Relaxed structures from a DFT study of an O vacancy near the interface of amorphous ZrO2 on amorphous SiO2

They can include metastable forms and reference structures, such as a clean host or a free molecule. Learned potentials proposed many of the starting structures, and made any amorphous part.

A periodic cell (O149Si35Zr40, charge +2), relaxed in r2SCAN:
224
Lattice="11 0 0 0 11 0 0 0 24.5741" pbc="T T T"
O 6.81 3.651 0.099
O 3.766 5.235 0.124
Si 7.87 2.396 0.204
Zr 7.933 7.316 0.211
O 0.909 3.203 0.544
Zr 3.203 10.347 0.566
Zr 4.506 7.003 0.703
O 1.22 8.893 0.735
O 1.636 0.574 0.886
O 6.961 1.227 0.924
O 9.144 2.814 1.125
Zr 10.459 4.645 1.207
O 6.176 8.01 1.194
O 9.038 8.591 1.358
Zr 10.89 10.561 1.428
O 8.546 5.77 1.488
Zr 7.27 10.066 1.559
O 3.935 0.83 1.868
O 9.008 0.105 1.98
Zr 2.264 2.204 2.075
O 3.315 9.253 2.211
O 0.513 5.973 2.277
O 3.512 6.648 2.41
O 4.139 3.358 2.544
Zr 5.626 1.926 2.707
O 0.126 1.356 2.783
O 0.227 9.229 2.985
O 5.857 10.74 2.987
O 7.316 2.977 3.091
Zr 9.211 1.885 3.151
Zr 1.789 7.782 3.226
O 9.795 4.113 3.257
Zr 7.85 4.981 3.336
O 7.55 9.007 3.294
O 1.497 3.521 3.407
Zr 9.417 8.255 3.402
O 5.944 5.495 3.744
Zr 3.796 10.56 3.737
Zr 3.97 5.062 3.761
O 2.445 1.035 3.882
Zr 0.356 5.116 4.346
O 8.179 0.553 4.392
O 8.496 6.62 4.352
O 0.023 7.244 4.496
O 5.091 1.567 4.594
O 2.225 6.024 4.562
O 2.727 8.828 4.671
Zr 6.793 9.933 4.943
Zr 1.127 2.042 5.061
O 10.002 2.325 5.195
O 9.176 9.11 5.325
O 3.826 3.831 5.384
O 4.809 10.111 5.382
O 0.292 0.168 5.644
O 7.667 4.407 5.55
O 6.198 8.04 5.58
O 4.436 6.227 5.71
O 1.233 3.943 5.85
Zr 6.502 6.1 5.967
Zr 9.223 0.358 6.13
O 10.192 5.366 6.083
Zr 9.84 7.368 6.297
Zr 4.158 8.327 6.291
Zr 4.429 2.163 6.441
O 2.391 1.601 6.685
Zr 9.162 3.633 6.697
Zr 2.742 5.145 6.704
O 7.33 10.629 6.785
O 8.401 1.846 7.225
O 8.096 6.786 7.188
O 0.496 8.08 7.223
Zr 0.93 10.121 7.194
O 2.842 9.675 7.476
O 3.186 6.993 7.618
O 4.882 0.537 7.654
O 5.924 2.866 7.652
O 9.897 10.312 7.796
O 3.417 3.649 8.015
O 5.126 8.713 8.042
O 0.038 3.051 8.097
O 1.247 5.516 8.138
O 5.878 5.745 8.125
Zr 6.786 0.958 8.328
O 8.826 4.229 8.62
Zr 1.834 2.226 8.678
O 0.988 0.398 8.756
Zr 1.665 7.425 8.923
Zr 7.841 6.059 9.104
Zr 4.022 10.334 9.117
Zr 5.129 3.965 9.359
Zr 10.852 4.633 9.393
O 9.831 6.505 9.424
Zr 4.905 7.346 9.501
O 8.46 1.095 9.728
O 3.384 1.294 9.662
O 6.082 10.446 9.747
O 3.2 8.473 9.825
O 0.442 8.93 9.772
Zr 10.155 10.749 9.803
O 3.822 5.727 10.028
O 6.945 7.596 9.965
O 6.01 2.199 10.148
O 6.872 4.637 10.302
O 1.403 3.509 10.423
Zr 8.01 2.906 10.662
O 1.104 6.255 10.653
O 9.081 9.264 10.794
O 9.86 3.738 11.047
Zr 10.458 7.673 11.114
O 10.916 0.934 11.159
O 4.02 3.614 11.168
Zr 7.075 9.373 11.159
O 5.13 8.31 11.488
O 3.858 10.555 11.452
Zr 4.201 1.646 11.593
Zr 2.617 5.042 11.606
Zr 0.232 2.596 12.091
O 9.006 6.655 12.128
O 7.396 10.919 12.315
Si 4.197 9.291 12.399
O 2.381 1.863 12.554
O 7.95 2.448 12.556
O 0.417 7.933 12.797
O 5.507 1.614 13.057
O 3.522 5.941 13.126
Si 7.072 1.23 13.185
O 1.075 4.318 13.166
O 7.328 8.262 13.206
O 2.996 8.676 13.292
Si 8.444 7.095 13.553
O 5.255 9.793 13.566
Si 1.85 1.406 14.046
O 0.304 1.833 13.954
Si 0.12 7.629 14.348
Si 6.195 8.727 14.325
O 2.033 10.845 14.263
O 9.678 4.159 14.374
O 7.746 5.902 14.389
Si 4.354 6.09 14.49
O 9.516 7.826 14.538
Si 0.271 4.572 14.594
O 5.384 7.359 14.557
Si 2.383 9.344 14.646
O 7.504 0.982 14.723
O 5.101 4.666 14.738
O 0.473 6.146 14.836
O 2.757 2.179 15.121
O 1.054 8.627 15.205
Si 8.444 4.738 15.278
O 7.02 9.47 15.508
O 7.246 3.804 15.883
O 3.482 6.336 15.866
O 3.471 9.341 15.862
Si 7.601 10.959 15.937
O 0.687 3.883 15.997
Si 5.634 3.97 16.105
O 4.921 2.559 16.459
O 9.093 0.004 16.574
Si 3.388 2.071 16.597
O 9.224 5.357 16.555
O 6.621 0.459 17.143
O 0.263 1.485 17.101
O 3.201 0.578 17.18
Si 0.866 2.999 17.328
O 5.158 4.938 17.35
Si 4.279 6.302 17.275
Si 3.398 10.004 17.33
O 5.399 7.481 17.393
O 2.469 2.969 17.591
Si 9.982 0.709 17.733
Si 8.99 5.703 18.093
O 7.707 6.634 18.218
O 2.339 9.162 18.238
O 4.743 9.849 18.201
Si 6.199 10.5 18.34
Si 6.608 7.718 18.415
O 7.202 9.215 18.383
O 3.242 6.607 18.494
O 9.165 1.825 18.619
O 0.129 3.555 18.677
O 10.256 6.508 18.666
O 10.405 10.575 18.813
O 8.663 4.388 18.963
Si 2.554 7.888 19.204
Si 9.681 3.195 19.337
O 6.134 0.188 19.784
O 1.234 7.507 19.976
O 6.047 7.533 19.979
Si 10.667 7.171 20.067
Si 9.963 10.149 20.309
O 9.852 8.538 20.367
O 3.536 8.358 20.489
O 8.544 10.793 20.745
Si 7.177 0.615 20.93
O 7.304 2.212 20.923
Si 5.038 8.296 20.884
O 9.677 3.122 20.981
O 10.428 6.125 21.28
O 0.075 10.687 21.353
Si 8.319 3.037 21.878
O 6.468 0.236 22.324
O 7.61 4.452 22.292
O 5.533 8.806 22.263
Si 0.551 0.01 22.85
O 2.216 4.034 22.824
O 5.017 4.043 22.778
O 1.107 1.55 22.872
Si 10.429 6.498 22.857
O 0.788 7.419 23.042
O 1.872 9.979 23.122
O 9.094 7.321 23.202
O 8.483 2.189 23.268
Si 6.147 9.998 23.263
Si 6.426 4.605 23.404
Si 3.653 4.052 23.645
Si 1.657 2.777 23.728
Si 1.676 8.461 23.827
O 10.494 5.257 23.888
O 6.269 6.123 23.97
O 10.49 10.72 24.002
O 3.268 8.121 24.102
O 7.419 9.445 24.066
O 5.039 10.375 24.345
O 3.222 2.582 24.39

A periodic cell (O149Si35Zr40), relaxed in r2SCAN:
224
Lattice="11 0 0 0 11 0 0 0 24.5741" pbc="T T T"
O 3.929 5.298 0.027
Si 7.926 2.376 0.155
Zr 8.009 7.364 0.153
O 0.962 3.314 0.524
O 1.12 9.047 0.648
Zr 3.203 10.378 0.582
O 1.664 0.667 0.876
O 6.979 1.279 0.936
O 6.178 7.945 0.898
O 9.191 2.821 1.08
Zr 10.461 4.697 1.202
O 9.061 8.634 1.33
Zr 10.899 10.653 1.421
O 8.556 5.817 1.484
Zr 7.259 10.122 1.495
O 3.951 0.902 1.875
O 8.994 0.139 1.997
Zr 2.298 2.29 2.056
O 0.466 6.022 2.301
O 3.166 9.388 2.276
O 4.144 3.433 2.526
O 3.351 6.699 2.479
Zr 5.621 1.985 2.701
O 0.116 1.422 2.801
O 0.201 9.283 2.963
O 5.851 10.786 2.988
Zr 9.193 1.935 3.135
O 7.314 3.046 3.06
O 9.774 4.15 3.247
O 7.511 9.004 3.224
Zr 7.841 5.05 3.301
Zr 1.836 7.818 3.254
O 1.486 3.592 3.39
Zr 9.424 8.31 3.364
Zr 3.952 5.219 3.67
O 5.953 5.557 3.784
Zr 3.794 10.641 3.758
O 2.453 1.124 3.877
Zr 0.334 5.167 4.346
O 8.16 0.605 4.389
O 8.481 6.66 4.359
O 10.984 7.296 4.504
O 5.086 1.631 4.593
O 2.181 6.071 4.663
O 2.724 8.905 4.739
Zr 6.808 9.959 4.893
Zr 1.105 2.095 5.032
O 9.975 2.368 5.192
O 9.126 9.164 5.301
O 3.848 3.918 5.394
O 4.837 10.163 5.385
O 0.277 0.217 5.633
O 7.651 4.431 5.557
O 6.212 8.09 5.59
O 4.421 6.327 5.69
O 1.212 3.964 5.848
Zr 6.485 6.14 5.929
Zr 9.206 0.405 6.125
O 10.178 5.407 6.089
Zr 9.812 7.413 6.275
Zr 4.163 8.393 6.291
Zr 4.423 2.252 6.429
O 2.391 1.643 6.672
Zr 9.136 3.68 6.684
Zr 2.744 5.203 6.657
O 7.313 10.679 6.773
O 8.405 1.883 7.243
O 8.079 6.802 7.183
O 0.478 8.128 7.218
Zr 0.931 10.165 7.168
O 2.833 9.712 7.496
O 4.858 0.599 7.675
O 5.927 2.905 7.679
O 3.228 7.018 7.664
O 9.897 10.35 7.791
O 3.414 3.688 8.028
O 0.055 3.075 8.125
O 1.24 5.56 8.111
O 5.858 5.769 8.143
O 5.123 8.782 8.055
Zr 6.774 0.982 8.314
O 8.839 4.268 8.615
Zr 1.851 2.261 8.662
O 0.992 0.425 8.751
Zr 1.654 7.461 8.908
Zr 7.829 6.074 9.101
Zr 4.016 10.377 9.132
Zr 5.114 3.997 9.383
Zr 10.87 4.668 9.386
O 9.835 6.542 9.391
Zr 4.882 7.377 9.473
O 8.445 1.115 9.746
O 3.367 1.33 9.704
O 3.18 8.516 9.83
O 0.425 8.957 9.798
O 6.084 10.486 9.757
Zr 10.163 10.77 9.803
O 6.926 7.625 9.941
O 3.831 5.763 10.092
O 5.986 2.228 10.191
O 6.88 4.645 10.307
O 1.418 3.558 10.442
O 1.105 6.274 10.625
Zr 8.003 2.906 10.697
O 9.07 9.291 10.805
O 9.854 3.756 11.049
Zr 10.423 7.669 11.085
O 10.905 0.96 11.169
O 4.02 3.662 11.232
Zr 7.056 9.379 11.153
O 5.11 8.331 11.476
O 3.894 10.592 11.49
Zr 4.22 1.682 11.62
Zr 2.631 5.1 11.67
O 8.911 6.622 12.008
Zr 0.256 2.638 12.074
Si 4.18 9.294 12.412
O 7.363 10.869 12.387
O 2.383 1.904 12.564
O 7.952 2.4 12.583
O 0.391 7.721 12.782
O 5.51 1.605 13.104
Si 7.07 1.198 13.248
O 1.041 4.363 13.2
O 7.238 8.17 13.167
O 2.91 8.679 13.202
O 3.516 5.928 13.27
Si 8.353 6.991 13.456
O 5.206 9.719 13.634
Si 1.83 1.403 14.035
O 0.308 1.915 13.961
O 1.873 10.821 14.121
O 7.685 5.768 14.271
Si 0.04 7.528 14.336
O 9.431 7.7 14.447
Si 6.194 8.671 14.361
O 9.67 4.141 14.509
Si 2.234 9.333 14.542
Si 4.353 6.051 14.65
Si 0.268 4.538 14.663
O 5.399 7.317 14.713
O 7.494 0.944 14.789
O 5.072 4.601 14.848
O 0.444 6.112 14.959
O 2.803 2.034 15.138
O 0.896 8.642 15.111
Si 8.394 4.752 15.327
O 7.129 9.404 15.464
O 3.291 9.306 15.749
O 7.244 3.772 15.947
Si 7.777 10.852 15.928
O 0.742 3.836 16.04
O 3.529 6.283 16.05
Si 5.628 3.859 16.185
O 9.35 10.917 16.357
O 4.992 2.385 16.455
Si 3.445 1.927 16.616
O 9.046 5.549 16.572
O 0.414 1.396 17.083
O 3.163 0.471 17.237
Si 3.452 9.89 17.237
O 7.073 0.235 17.326
Si 0.977 2.918 17.343
O 5.109 4.741 17.463
Si 4.238 6.123 17.511
Si 10.084 0.63 17.628
O 2.582 2.913 17.574
O 4.989 9.783 17.589
O 5.336 7.253 17.872
Si 8.982 5.728 18.166
O 2.606 9.021 18.297
O 9.242 1.785 18.429
Si 6.26 10.315 18.355
O 3.101 6.366 18.647
O 7.699 6.537 18.593
O 0.26 3.432 18.71
O 10.296 6.528 18.657
O 10.37 10.516 18.773
O 8.806 4.307 18.899
O 7.035 8.99 18.859
Si 6.49 7.469 18.985
Si 9.767 3.081 19.258
Si 2.7 7.791 19.362
O 5.923 0.217 19.643
O 1.255 7.619 20.012
Si 10.713 7.212 20.055
Si 9.854 10.162 20.274
O 9.863 8.553 20.394
O 6.022 7.085 20.486
O 3.722 8.189 20.561
O 8.372 10.726 20.594
Si 6.979 0.51 20.819
O 7.235 2.094 20.883
O 9.696 2.884 20.885
O 10.468 6.136 21.254
O 10.85 10.869 21.344
Si 4.808 7.419 21.552
Si 8.342 2.844 21.783
O 7.725 4.307 22.133
O 6.275 0.1 22.205
O 5.534 8.577 22.608
O 5.109 3.953 22.715
Si 0.436 0.17 22.809
O 1.061 1.69 22.839
O 2.284 4.109 22.784
Si 10.44 6.564 22.815
O 0.793 7.483 23.005
O 1.729 10.116 23
O 9.13 7.436 23.115
O 8.494 2.063 23.218
Si 6.559 4.519 23.234
Si 6.127 9.937 23.282
Si 3.743 4.09 23.571
Si 1.696 2.873 23.7
O 6.534 6.061 23.706
Si 1.579 8.633 23.74
O 10.47 5.357 23.896
O 7.515 9.603 24.049
O 10.436 10.92 24.024
O 3.162 8.364 24.062
Zr 4.739 7.096 24.301
O 3.258 2.648 24.354
O 5.12 10.394 24.472
O 6.918 3.655 24.569

A periodic cell (O149Si35Zr40), relaxed in r2SCAN:
224
Lattice="11 0 0 0 11 0 0 0 24.5741" pbc="T T T"
O 7.013 3.709 0.024
Zr 8.08 7.401 0.102
Zr 3.293 10.899 0.145
Si 7.987 2.402 0.161
O 0.656 8.828 0.418
O 1.284 3.345 0.513
O 7.018 1.293 0.914
Zr 4.328 7.716 0.88
O 9.301 2.853 1.042
Zr 10.639 4.694 1.144
O 1.626 0.379 1.193
O 6.262 8.024 1.231
Zr 10.789 10.474 1.311
O 9.024 8.789 1.398
O 8.751 5.893 1.476
Zr 7.249 10.12 1.476
O 3.972 0.949 1.837
O 9.008 0.201 2.02
O 3.304 9.277 1.962
Zr 2.23 2.195 2.095
O 0.658 5.953 2.299
O 4.174 3.421 2.532
O 3.482 6.737 2.476
Zr 5.67 2.005 2.719
O 0.198 1.536 2.914
O 5.817 10.832 2.938
O 7.387 3.082 2.974
O 0.238 9.199 2.957
Zr 9.267 1.962 3.132
O 9.834 4.192 3.232
Zr 7.902 5.059 3.181
Zr 1.719 7.741 3.249
O 7.54 9.18 3.327
O 1.588 3.577 3.448
Zr 9.373 8.357 3.433
Zr 3.721 10.506 3.529
Zr 3.993 5.121 3.713
O 5.979 5.551 3.673
O 2.567 1.084 3.948
O 8.198 0.665 4.417
Zr 0.389 5.092 4.376
O 8.369 6.705 4.357
O 10.954 7.205 4.47
O 2.231 6.05 4.641
O 2.736 8.834 4.586
O 5.4 1.736 4.674
Zr 6.702 10.167 4.895
Zr 1.159 2.068 5.064
O 10.021 2.401 5.231
O 4.699 10.236 5.267
O 3.893 3.904 5.389
O 9.274 9.156 5.357
O 7.631 4.446 5.495
O 6.192 8.23 5.531
O 0.313 0.219 5.679
O 4.514 6.325 5.677
Zr 6.575 6.261 5.747
O 1.274 3.954 5.887
Zr 9.238 0.41 6.143
O 10.185 5.374 6.085
Zr 9.847 7.381 6.316
Zr 4.173 8.427 6.25
Zr 4.501 2.221 6.425
Zr 9.066 3.69 6.646
O 2.448 1.657 6.703
Zr 2.797 5.195 6.684
O 7.325 10.702 6.774
O 8.068 6.807 7.16
O 0.508 8.112 7.227
Zr 0.935 10.159 7.224
O 8.439 1.874 7.279
O 2.863 9.747 7.426
O 3.211 7.046 7.598
O 4.91 0.585 7.662
O 5.968 2.897 7.715
O 9.906 10.384 7.84
O 3.466 3.704 8.038
O 5.135 8.777 8.017
O 1.276 5.53 8.111
O 0.087 3.036 8.16
O 5.848 5.77 8.252
Zr 6.814 0.997 8.354
O 8.861 4.291 8.576
Zr 1.892 2.265 8.659
O 1.051 0.408 8.805
Zr 1.675 7.428 8.92
Zr 7.824 6.057 9.105
Zr 4.027 10.386 9.108
O 9.852 6.551 9.335
Zr 5.146 4.013 9.401
Zr 10.869 4.642 9.37
Zr 4.908 7.386 9.456
O 3.418 1.337 9.702
O 8.459 1.105 9.804
O 3.186 8.54 9.78
O 0.435 8.937 9.792
O 6.091 10.477 9.759
Zr 10.189 10.772 9.847
O 6.946 7.639 9.938
O 3.791 5.807 10.091
O 6.01 2.219 10.226
O 6.932 4.621 10.346
O 1.436 3.558 10.463
O 1.089 6.249 10.608
Zr 7.999 2.871 10.799
O 9.086 9.295 10.837
O 9.857 3.731 11.051
Zr 10.411 7.644 11.057
O 10.921 0.949 11.223
O 4.046 3.679 11.227
Zr 7.061 9.377 11.159
O 5.099 8.338 11.46
O 3.908 10.602 11.502
Zr 4.236 1.688 11.628
Zr 2.629 5.102 11.654
O 8.876 6.582 11.935
Zr 0.283 2.647 12.092
Si 4.174 9.291 12.411
O 7.342 10.834 12.447
O 2.407 1.935 12.587
O 7.943 2.356 12.683
O 0.392 7.61 12.75
O 5.492 1.582 13.143
O 7.192 8.102 13.128
O 1.014 4.374 13.236
O 2.878 8.683 13.169
Si 7.041 1.151 13.328
O 3.518 5.926 13.253
Si 8.322 6.931 13.39
O 5.187 9.665 13.663
O 0.328 1.914 13.978
Si 1.855 1.424 14.057
O 1.938 10.844 14.14
O 7.663 5.702 14.203
Si 0.013 7.495 14.303
O 9.399 7.651 14.371
Si 6.19 8.608 14.356
Si 2.206 9.326 14.516
O 9.659 4.127 14.581
Si 4.325 6.019 14.647
Si 0.258 4.539 14.706
O 5.396 7.264 14.754
O 7.41 0.87 14.883
O 5.026 4.562 14.857
O 0.416 6.117 15.011
O 0.826 8.675 15.028
O 2.808 2.068 15.171
Si 8.353 4.752 15.333
O 7.177 9.307 15.435
O 3.229 9.22 15.747
Si 7.826 10.734 15.946
O 7.203 3.782 15.972
O 3.446 6.248 16.013
O 0.754 3.838 16.077
Si 5.587 3.848 16.206
O 9.424 10.878 16.265
O 4.986 2.366 16.512
O 8.938 5.622 16.565
Si 3.435 1.907 16.651
O 0.425 1.374 17.086
O 3.162 0.427 17.216
Si 3.492 9.854 17.196
Si 0.962 2.899 17.371
O 5.066 9.804 17.407
O 7.282 10.968 17.447
O 5.026 4.744 17.463
Si 4.087 6.08 17.499
Si 10.065 0.621 17.574
O 2.565 2.871 17.629
O 5.107 7.258 17.948
Si 8.817 5.748 18.163
O 9.179 1.811 18.27
O 2.729 9.014 18.333
Si 6.233 10.219 18.393
O 2.906 6.293 18.602
O 7.452 6.441 18.558
O 0.199 3.408 18.718
O 10.04 6.638 18.701
O 10.301 10.557 18.781
O 8.739 4.306 18.863
Si 6.265 7.339 19.072
O 6.766 8.875 19.126
Si 9.676 3.055 19.188
Si 2.589 7.739 19.324
O 5.837 0.24 19.575
O 1.085 7.738 19.818
Si 10.574 7.305 20.061
Si 9.782 10.258 20.295
O 5.786 6.797 20.526
O 9.773 8.653 20.482
O 3.513 7.987 20.643
O 8.282 10.799 20.557
Si 6.83 0.452 20.831
O 9.522 2.756 20.785
O 7.003 2.032 21.058
O 10.759 0.018 21.349
O 10.474 6.217 21.27
Si 4.603 7.212 21.581
Si 8.239 2.787 21.781
O 7.761 4.289 22.127
O 6.121 10.782 22.117
O 5.307 8.305 22.63
O 0.965 1.995 22.738
O 1.073 7.566 22.749
Si 0.36 0.467 22.778
O 5.178 4.33 22.819
Si 10.698 6.646 22.822
O 2.596 4.248 22.9
Si 3.882 5.312 22.981
O 1.642 10.387 23.045
O 8.483 2.037 23.215
Si 6.053 9.628 23.221
Si 6.688 4.647 23.298
O 9.469 7.54 23.312
Si 2.001 2.907 23.627
O 6.847 6.171 23.72
Si 1.528 8.803 23.665
O 10.805 5.415 23.882
O 7.483 9.365 23.939
O 10.405 0.206 24.031
O 3.155 1.859 24.108
O 3.102 8.771 24.055
O 3.894 6.06 24.418
O 5.24 10.191 24.543

A periodic cell (O149Si35Zr40, charge +1, net moment 1 μB), relaxed in r2SCAN:
224
Lattice="11 0 0 0 11 0 0 0 24.5741" pbc="T T T"
Zr 8.079 7.396 0.139
Si 7.958 2.412 0.154
Zr 3.295 10.846 0.181
O 1.258 3.275 0.535
O 0.775 8.764 0.539
O 6.999 1.306 0.91
Zr 4.329 7.712 0.921
O 9.263 2.857 1.046
O 1.609 0.362 1.186
Zr 10.595 4.659 1.167
O 6.252 8.015 1.226
O 9.034 8.759 1.425
Zr 10.789 10.446 1.364
O 8.714 5.866 1.482
Zr 7.252 10.134 1.509
O 3.944 0.944 1.862
O 3.388 9.301 1.918
O 8.989 0.189 2.021
Zr 2.191 2.152 2.148
O 0.631 5.915 2.306
O 3.451 6.711 2.438
O 4.135 3.422 2.537
Zr 5.639 2.005 2.735
O 0.157 1.472 2.902
O 7.36 3.073 2.985
O 0.212 9.195 3.011
O 5.814 10.834 2.953
Zr 9.239 1.947 3.152
O 9.806 4.168 3.245
Zr 7.875 5.046 3.231
Zr 1.658 7.7 3.244
O 7.513 9.155 3.334
O 1.526 3.526 3.478
Zr 9.343 8.336 3.467
Zr 3.719 10.495 3.554
Zr 3.975 5.113 3.736
O 5.954 5.548 3.692
O 2.525 1.044 3.974
O 8.181 0.645 4.422
Zr 0.36 5.059 4.401
O 8.36 6.691 4.384
O 10.935 7.179 4.476
O 2.755 8.799 4.525
O 2.202 6.031 4.625
O 5.349 1.733 4.674
Zr 6.688 10.136 4.917
Zr 1.137 2.043 5.113
O 10.005 2.388 5.239
O 4.687 10.226 5.285
O 3.86 3.893 5.388
O 9.244 9.143 5.375
O 7.619 4.44 5.507
O 6.164 8.199 5.54
O 0.292 0.196 5.715
O 4.474 6.31 5.681
Zr 6.538 6.235 5.811
O 1.257 3.946 5.908
O 10.166 5.358 6.112
Zr 9.217 0.388 6.157
Zr 9.833 7.365 6.336
Zr 4.143 8.412 6.255
Zr 4.474 2.218 6.442
O 2.425 1.651 6.724
Zr 9.051 3.67 6.676
Zr 2.774 5.187 6.7
O 7.303 10.684 6.781
O 8.056 6.813 7.173
O 0.495 8.092 7.23
O 8.411 1.859 7.276
Zr 0.898 10.14 7.274
O 2.834 9.74 7.428
O 3.187 7.045 7.599
O 4.894 0.578 7.659
O 5.949 2.899 7.705
O 9.865 10.368 7.857
O 3.447 3.699 8.036
O 5.115 8.771 8.013
O 0.05 3.041 8.148
O 1.263 5.525 8.129
O 5.845 5.777 8.201
Zr 6.789 0.992 8.362
O 8.817 4.265 8.608
Zr 1.859 2.266 8.681
O 1.007 0.421 8.827
Zr 1.666 7.422 8.937
Zr 7.809 6.067 9.108
Zr 4.013 10.38 9.108
O 9.831 6.541 9.345
Zr 5.124 4.014 9.393
Zr 10.848 4.642 9.375
Zr 4.896 7.385 9.458
O 3.401 1.333 9.688
O 8.445 1.121 9.794
O 3.18 8.535 9.787
O 0.421 8.938 9.77
O 6.074 10.472 9.758
O 6.932 7.639 9.94
Zr 10.147 10.786 9.862
O 3.782 5.8 10.07
O 5.997 2.227 10.204
O 6.887 4.651 10.345
O 1.413 3.55 10.449
O 1.077 6.256 10.631
Zr 7.99 2.911 10.754
O 9.066 9.291 10.832
O 9.848 3.755 11.055
Zr 10.402 7.658 11.066
O 10.89 0.949 11.242
O 4.025 3.672 11.211
Zr 7.044 9.378 11.17
O 5.095 8.33 11.466
O 3.891 10.595 11.485
Zr 4.218 1.684 11.617
Zr 2.62 5.096 11.656
O 8.893 6.609 11.99
Zr 0.255 2.649 12.094
Si 4.168 9.294 12.404
O 7.349 10.87 12.404
O 2.388 1.92 12.565
O 7.932 2.403 12.636
O 0.371 7.725 12.759
O 5.489 1.598 13.117
O 1.052 4.374 13.2
O 3.529 5.935 13.232
O 7.215 8.149 13.163
O 2.89 8.683 13.185
Si 7.046 1.189 13.276
Si 8.341 6.977 13.443
O 5.194 9.701 13.635
Si 1.846 1.423 14.042
O 0.323 1.928 13.98
O 1.911 10.843 14.137
O 7.684 5.756 14.269
Si 0.024 7.536 14.315
O 9.414 7.697 14.43
Si 6.181 8.653 14.364
O 9.675 4.13 14.475
Si 2.222 9.337 14.527
Si 4.341 6.038 14.621
Si 0.269 4.548 14.656
O 5.388 7.301 14.736
O 7.454 0.925 14.821
O 5.058 4.589 14.834
O 0.433 6.124 14.946
O 2.812 2.073 15.141
O 0.87 8.665 15.083
Si 8.4 4.726 15.306
O 7.123 9.379 15.469
O 3.273 9.272 15.742
O 7.232 3.776 15.947
Si 7.786 10.819 15.933
O 0.74 3.85 16.036
O 3.461 6.254 15.993
Si 5.616 3.863 16.177
O 9.37 10.893 16.324
O 4.983 2.394 16.488
Si 3.431 1.941 16.625
O 9.098 5.48 16.558
O 0.406 1.399 17.081
O 3.139 0.471 17.214
Si 3.459 9.898 17.205
Si 0.954 2.928 17.338
O 7.143 0.182 17.371
O 5.076 4.77 17.44
Si 4.138 6.102 17.459
O 5.005 9.828 17.523
Si 10.069 0.63 17.602
O 2.558 2.914 17.592
O 5.16 7.298 17.869
Si 8.902 5.699 18.134
O 2.647 9.029 18.298
O 9.201 1.798 18.355
O 7.53 6.459 18.369
Si 6.251 10.306 18.361
O 2.982 6.319 18.592
O 0.203 3.454 18.686
O 10.117 6.58 18.706
O 10.337 10.536 18.778
O 8.735 4.309 18.922
Si 6.404 7.424 18.878
O 6.95 8.939 18.898
Si 9.711 3.073 19.22
Si 2.601 7.752 19.283
O 5.877 0.199 19.648
O 1.147 7.667 19.897
Si 10.616 7.252 20.076
Si 9.816 10.207 20.281
O 5.974 6.975 20.406
O 9.797 8.6 20.452
O 3.59 8.064 20.573
O 8.327 10.767 20.569
Si 6.918 0.498 20.84
O 9.627 2.809 20.832
O 7.12 2.084 20.973
O 10.483 6.182 21.295
Si 4.833 7.495 21.405
O 10.795 10.926 21.355
Si 8.31 2.83 21.779
O 7.795 4.33 22.114
O 6.244 10.959 22.205
O 5.429 8.482 22.522
O 5.194 4.346 22.708
Si 0.334 0.34 22.811
O 0.898 1.883 22.786
O 1.077 7.498 22.821
O 2.553 4.1 22.912
Si 10.688 6.597 22.852
Si 3.827 5.057 23.122
O 1.639 10.3 23.096
O 8.492 2.065 23.213
Si 6.714 4.685 23.265
O 9.465 7.501 23.341
Si 6.147 9.765 23.255
Si 1.933 2.762 23.675
O 6.792 6.208 23.695
Si 1.565 8.725 23.732
O 10.779 5.353 23.894
O 10.364 0.054 24.043
O 3.168 8.707 24.029
O 7.533 9.401 23.987
O 3.156 1.785 24.081
O 3.84 6.043 24.338
O 6.969 3.716 24.55
O 5.272 10.238 24.551
